Experimentally, CdSnP2 (I-42d) has a formation enthalpy of -0.233 eV/atom. PBE predicts that CdSnP2 [R3m] has an energy of formation of -0.02 eV per atom.
MACE-MPA-0 (machine-learned potential) gives Cd4Hg2S3Se3 [P3m1] an energy of formation of -0.48 eV per atom.
Measurements on WO3 (yellow, P21/c) find a formation enthalpy of -840 kJ/mol (298 K). r²SCAN gives h-WO3 [P6/mmm] an energy of formation of -2.27 eV per atom.
PBEsol gives TaCo [P-6m2] an energy of formation of 0.18 eV per atom.
optB88-vdW gives TiMo [Cmmm] an energy of formation of -0.11 eV per atom.
SevenNet-0 (machine-learned potential) predicts that ScIrSi3 [I4mm] has an energy of formation of -0.69 eV per atom.
PBE predicts that CoVSi2 [P4/mmm] has an energy of formation of -0.33 eV per atom.
PBE predicts that GeTiO4 [P-4m2] (remark: doubtful: it includes the strain energy of another functional's geometry) has an energy of formation of -2.09 eV per atom.
PBE predicts that Pd2Ni2GeSi3 [Pm] has an energy of formation of -0.46 eV per atom.
PET-OMat-S (machine-learned potential) gives In3GaP4 [P-43m] an energy of formation of -0.27 eV per atom.
LDA predicts that InBSb2 [R3m] has an energy of formation of 0.45 eV per atom.
PBEsol gives TaRuCo2 [P4/mmm] (remark: doubtful: it includes the strain energy of another functional's geometry) an energy of formation of -0.20 eV per atom.
PBE+rVV10L gives Mo4SSe5Te2 [Pm] (remark: doubtful: it includes the strain energy of another functional's geometry) an energy of formation of -0.58 eV per atom.
SevenNet-0 (machine-learned potential) gives MnCoSn4 [I422] (remark: not the ground state) an energy of formation of -0.04 eV per atom.
optB88-vdW predicts that Y2Bi2SbCl [P3m1] (remark: doubtful: it includes the strain energy of another functional's geometry) has an energy of formation of -0.69 eV per atom.
PBEsol predicts that Ba3Sn2Te7 [I4/mmm] has an energy of formation of -0.85 eV per atom.